Computed values

Cs2AgCuO4 (space group Amm2), (010) surface, 5.2 Å film by HISS → IP 4.86 eV
D024 TiPt3 (space group P63/mmc), Mg substituting for Ti (site 2 of 2), 1 in 12 by r²SCAN+SOC → DOS within ~0.4 eV of E_F 0.458 states/eV per atom